Calculated properties

Compound, Space group, Case, Theory, Remark, Result
a-In–Ga–Zn–O with cation ratio In:Ga:Zn = 5:1:3, -, "In atom (bonded to 6 O; to 5 O without the defect; 2.45 Å from the defect) at interstitial H (charge -1; as a hydroxyl; nearest metals Ga at 2.4 Å, In at 2.4 Å, In at 2.7 Å, Ga at 2.9 Å and In at 2.9 Å)", r2SCAN meta-GGA, "not checked against measurements; a learned potential made the glass; the structure isn't a minimum in HSE06; metals trap two of the electrons, and in HSE06 such forms are almost never as stable as charge +1; includes a lasting rearrangement of the glass; without the cell's charged background, about 0.2 eV higher per unit of positive charge; with the core hole its sign may differ", initial-state chemical shift of the In 1s binding energy from its mean in the defect-free film -0.06 eV; initial-state indium 1s core-electron binding energy minus that of the same atom without the defect 0.08 eV
gaseous Zr(CH3O)(MeCp)2(CH3), -, 10 Pa in 100 Pa of N2, unimolecular rate theory on PBE0-D3(BJ), the same calculation in ωB97M-V missed its lab check on main-group rates, "log10 k_uni (k_uni in s⁻¹, summed over all one-step decomposition channels) at 100 °C -6.3; log10 k_uni (k_uni in s⁻¹, summed over all one-step decomposition channels) at 200 °C -2.4; log10 k_uni (k_uni in s⁻¹, summed over all one-step decomposition channels) at 300 °C 0.2; log10 k_uni (k_uni in s⁻¹, summed over all one-step decomposition channels) at 400 °C 2.0; temperature where the summed rate of all one-step unimolecular decomposition channels equals 0.01 s⁻¹ 210 °C"
a-In–Ga–Zn–O with cation ratio In:Ga:Zn = 1:3:2, -, "O atom (bonded to 2 Ga and 1 Zn; 3.69 Å from the defect) at an O vacancy holding two H (charge 0; as two H on metals; the missing O was bonded to 1 Ga and 3 Zn; nearest metals Ga at 1.8 Å, Zn at 2.0 Å, Zn at 2.2 Å, Zn at 2.2 Å and Ga at 3.0 Å)", HSE06 on r2SCAN geometries, such values missed their lab check; a learned potential made the glass, electric quadrupole coupling constant C_Q of the O-17 nucleus 4.88 MHz
"dissociative (e,2e) reaction of gas-phase IrO leading to O⁺ and atomic Ir", -, -, PBE0-D3(BJ)//ωB97X-D3(BJ), "not checked against measurements; includes a large, rough spin-orbit shift; a ground state's spin is unsure", reaction threshold energy from thermochemistry at 0 K 18.40 eV
"model SiOCH: methylated a-SiO₂, 2.8 Si-CH₃ nm⁻², 1.4 OH nm⁻²", -, "reaction O-H* + SiH2(NEt2)2 → O-SiH(NEt2)2* + H2 (SiH2(NEt2)2 = bis(diethylamino)silane), 1.45 nm² cell", optB88-vdW//r2SCAN+rVV10, r2SCAN+rVV10 missed its lab check on barriers; one patch of a glass that a learned potential made; the slab may have a lower form, activation energy Ea referenced to the adsorbed state 1.58 eV; apparent barrier (transition state vs. separated reactants) 0.28 eV
reaction Ir(C2H4)2(Cp)* + O* → Ir(cyclo[CCHCHCHCH])(C2H4)2* + OH* on Ir(211), -, -, r2SCAN+rVV10//rev-vdW-DF2, the same calculation in rev-vdW-DF2 missed its lab check, activation energy relative to the separately adsorbed reactants 1.16 eV
TaC, Fm3̄m, Mnᵢ defect, PBEsol on r2SCAN geometries, -, magnetic moment on the Mn atom 0.42 μB
CsCl-type NiAl, -, Fe_Ni defect, r2SCAN meta-GGA, not checked against measurements, trace of the relaxation volume tensor 0.8 Å3; local magnetic moment on the solute atom 1.5 μB; defect-induced change in total magnetic moment 2.0 μB; strain derivative of the formation energy under tensile biaxial strain in the (001) plane -6 meV/%; strain derivative of the defect formation energy under uniaxial tension along [100] -2 meV/%
B1 ZrN, -, Y_Zr defect, RPBE, not checked against measurements, trace of the relaxation volume tensor 4.3 Å3; strain derivative of the formation energy under tensile biaxial strain in the (001) plane -99 meV/%; strain derivative of the defect formation energy under uniaxial tension along [100] -41 meV/%
amorphous Al₂O₃ with 7.2 OH/nm², -, "bis(ethylcyclopentadienyl)ruthenium adsorbed on a full inhibitor layer of acetic acid (bound by AcOH + OH* → C2H3O2* + H2O; 5.4 per nm²), less one molecule per cell,, 1.11 nm² cell", transition-state theory on rev-vdW-DF2//r2SCAN+rVV10, not checked against measurements; one patch of a glass that a learned potential made; the reference layer relaxed to a lower form; the slab has a lower form; with estimated vibrations, kB T² d ln k_des/dT for molecular desorption at 250 °C 0.68 eV; log10 of the molecular desorption rate constant in s⁻¹ at 150 °C 10.1; log10 of the molecular desorption rate constant in s⁻¹ at 250 °C 11.7; log10 of the molecular desorption rate constant in s⁻¹ at 350 °C 12.7
dissociative electron attachment to gas-phase COBr yielding CBr⁻ + O, -, -, ωB97M-V//ωB97X-D3(BJ), not checked against measurements, reaction threshold energy from thermochemistry at 0 K 6.20 eV
"bare CoSi2(111), ending in a Si-Co-Si trilayer", -, "C atom (bonded to 3 H and C; one of 4 alike) of intact adsorbed SiH2(NEt2)2, coverage 0.91 per nm²", r2SCAN+rVV10, "partly dissociated, with a bond stretched by over 18%; at best metastable, as a reacted form is lower", d(C–H) 1.09 Å; bond distance R(C–C) 1.51 Å; height z (z = 0 at the top heavy atom of the adsorbate-free surface) 3.0 Å
InGaZnO₄ with an amorphous structure, -, "O atom (bonded to 2 In, 1 Ga and 1 Zn; 3.45 Å from the defect) at an O vacancy (charge 0; the missing O was bonded to 1 In and 3 Zn; nearest metals In at 1.6 Å, Zn at 1.8 Å, Zn at 2.2 Å, Zn at 2.6 Å and In at 3.2 Å)", HSE06 on r2SCAN geometries, such values missed their lab check; a learned potential made the glass, electric quadrupole coupling constant C_Q of the O-17 nucleus -2.32 MHz
Al–Cl scission in adsorbed Al(CH₃CH(CH₂)CH₃)3Cl yielding surface-bound Al(CH₃CH(CH₂)CH₃)3 and Cl fragments on Al/Sc-terminated Al₃Sc(111), -, -, rev-vdW-DF2, this method puts whole depositions too far uphill, reaction energy with each species adsorbed separately -0.42 eV
(010) 180° DW in polar Pca21-phase ZrO₂, -, "with the tetragonal pattern reversed and the polar layers in register, which is locally Pbca, at +1% biaxial strain across the polar axis", r2SCAN+rVV10, -, average zirconium bond length within a domain 2.170 Å; Zr mean bond length (domain wall) 2.168 Å; mean bond length about Zr atoms at the energy maximum along the wall-migration path 2.212 Å
amorphous indium-zinc oxide (1:2 In:Zn), -, "In atom (bonded to 5 O; to 6 O without the defect; 2.32 Å from the defect) at an O vacancy holding one H (charge +1; as H on metal; the missing O was bonded to 1 In and 3 Zn; nearest metals Zn at 1.6 Å, Zn at 2.3 Å, In at 2.3 Å, Zn at 2.9 Å and Zn at 3.6 Å)", r2SCAN meta-GGA, "such values missed their lab check, which had only other elements; a learned potential made the glass; includes a lasting rearrangement of the glass; the sign means little, as η is near 1", nuclear quadrupole interaction constant C_Q(¹¹⁵In) 283 MHz; quadrupole asymmetry parameter η 0.98
"V_O + 2 F near the amorphous SiO₂/amorphous InGaZnO₄ interface, model 2", -, 1.3 Å into the amorphous InGaZnO4 from interface 2, r2SCAN meta-GGA, one site in one model; shallow levels aren't counted, Fermi-level-independent charge state in the band gap of amorphous InGaZnO₄ 0.00 e
a-In–Ga–Zn–O with cation ratio In:Ga:Zn = 4:2:3, -, "11 O atoms (those within 4 Å of the defect) at interstitial H (charge -1; as H on metal; nearest metals In at 1.8 Å, Ga at 2.3 Å, Ga at 2.7 Å, Zn at 2.8 Å and Zn at 3.0 Å)", r2SCAN meta-GGA, "not checked against measurements; a learned potential made the glass; usually not the lowest form at this charge; without the cell's charged background, about 0.2 eV higher per unit of positive charge", initial-state contribution to the mean oxygen 1s binding-energy shift from the same atoms in the absence of the defect -0.04 eV
N on O's site in amorphous In-Ga-Zn oxide (In:Ga:Zn = 3:1:1), -, "at an O site originally bonded to In at 2.12 Å, In at 2.24 Å, In at 2.34 Å, In at 2.37 Å", DD-PBE0, "a learned potential made the glass; not checked against measurements, and a related check on crystals missed; one site in one model; includes a lasting rearrangement of the glass", (+1/−1) level's depth below the conduction band minimum 0.69 eV; (+1/−1) level relative to the valence band maximum 2.28 eV
amorphous indium-zinc oxide (1:5 In:Zn), -, "Zn atom (bonded to 4 O; 3.07 Å from the defect) at an O vacancy holding two H (charge 0; as two H on metals; the missing O was bonded to 1 In and 3 Zn; nearest metals Zn at 2.0 Å, Zn at 2.1 Å, In at 2.4 Å, Zn at 2.6 Å and Zn at 2.6 Å)", LAK on r2SCAN geometries, such values missed their lab check; a learned potential made the glass, ⁶⁷Zn C_Q 20.8 MHz
gas-phase ion-pair formation e⁻ + InMe2(CH2tBu) → InMe2⁻ + CH2tBu⁺ (rearranged) + e⁻, -, -, PBE0-D3(BJ)//ωB97X-D3(BJ), not checked against measurements, reaction threshold energy from thermochemistry at 0 K 7.75 eV
a-In–Ga–Zn–O with cation ratio In:Ga:Zn = 1:3:6, -, "O atom (of a hydroxyl; neighbours Zn at 2.04 Å (which has 5 O), Zn at 2.09 Å (4 O), In at 2.15 Å (6 O); H at 1.028 Å; 1.03 Å from the defect) at interstitial H (charge +1; as a hydroxyl; nearest metals Zn at 2.5 Å, Zn at 2.7 Å, In at 2.7 Å, Zn at 2.7 Å and Ga at 2.8 Å)", r2SCAN with half a core hole, such values missed their lab check; a learned potential made the glass; includes a lasting rearrangement of the glass, "E_onset(with defect) − E_onset(without defect) for the same atom's O K-edge absorption 1.04 eV; O K-edge XANES centroid shift (same atom, with defect minus without) 1.40 eV"
Ca-V co-doped wurtzite AlN with 33.3% Ca and 16.7% V on the cation sites, -, "stress-free, one quasi-random Al24Ca16V8N48 cell, single domain", r2SCAN+rVV10, not checked against measurements, piezoelectric coefficient e33 0.77 C/m²; piezoelectric coefficient e31 -0.73 C/m²; piezoelectric coefficient e15 -0.41 C/m²; effective e31 of a clamped film -1.09 C/m²
In₂O₃ with an amorphous structure, -, "mean spectrum of 8 random O atoms, defect-free, quenched sample 2, 1 eV broadening, energy scale calibrated to ZnO's measured peak", r2SCAN with a full core hole, such values missed their lab check; a learned potential made the glass, "O K-edge onset energy (σ = 0.25 Mb) 531.32 eV; E_centroid (O K-edge XAS, 528–548 eV) 538.26 eV; E_peak (O K-edge XAS, peak 1 of 2) 533.2 eV; energy of the 2nd of 2 maxima in the oxygen K-edge X-ray absorption spectrum 537.5 eV"
"N₂(ads) on (Co,Si)-terminated CoSi(100) (Si precoverage = 15.4 atoms/nm²)", -, 1.17 nm² cell, r2SCAN+rVV10//rev-vdW-DF2, the same calculation in rev-vdW-DF2 missed its lab check on clean surfaces; the slab's lower magnetic state isn't used; it binds differently on the clean surface, "change in adsorbate binding energy from the clean surface (positive = weakened, negative = strengthened) 0.97 eV"
dissociative ionization of gas-phase CH₂I₂ by electron impact to give CHI₂⁺ + H + 2e⁻, -, -, CCSD(T)//ωB97X-D3(BJ), -, reaction threshold energy from thermochemistry at 0 K 11.81 eV
neutral Cr atom interacting with a neutral Au atom in vacuum, -, "lowest electronic state found, spin-unrestricted", scalar-relativistic r2SCAN, -, total spin squared ⟨S²⟩ at an interatomic distance of 2.2 Å 8.80
"Mo(110), with half a layer of O in threefold hollows (2×1)", -, "surface Mo atom (bonded to O, H and 10 Mo; 1.2 Å below the adsorbate-free surface's top heavy atom; one of 2 alike) beside reacted SiH3(NMe2) (split into C2H8NSi (on Mo and O) and H (on Mo)), coverage 0.89 per nm²", PBEsol ΔSCF on r2SCAN+rVV10 geometries, "its lab check passed, but had no case like this; other products may be lower", Mo 3d5/2 core-level binding energy relative to EF (calibrated against one experimental peak) 227.98 eV; Mo 3d5/2 CLS relative to the substrate component 0.08 eV
Pt(111) (clean surface), -, "MoCl5 adsorbed on a full inhibitor layer of ethanol (bound by EtOH → C2H5O* + ½ H2; 4.2 per nm²), less one molecule per cell,, 1.67 nm² cell", r2SCAN+rVV10, not checked against measurements, "energy of molecular adsorption, with negative values meaning bound -1.86 eV"
bare W(110) slab, -, "C atom (bonded to O and 2 C, and to W of the surface) of intact adsorbed acetone, coverage 0.88 per nm²", r2SCAN+rVV10, -, d(C–O) 1.50 Å; shortest C–C bond length 1.50 Å; longest C–C bond length 1.51 Å; interatomic distance of the C-W bond (adsorbate to substrate) 2.17 Å; height z (z = 0 at the top heavy atom of the adsorbate-free surface) 2.2 Å
the gas-phase dissociative ionization e⁻ + TeMe → Te⁺ + CH3 + 2 e⁻, -, -, ωB97M-V//ωB97X-D3(BJ), not checked against measurements, reaction threshold energy from thermochemistry at 0 K 11.26 eV
Ti(HCl)(NH2)CpCl adsorbed on N/Ti-terminated TiN(100), -, -, RPBE//rev-vdW-DF2, "the same calculation in rev-vdW-DF2 missed its lab check; close to its periodic image, so may depend on the cell's size; some starts fell apart, so it may be short-lived", "ΔEf (vs. Ti(s), CH₄(g), HCl(g), NH₃(g), H₂(g)) 4.76 eV"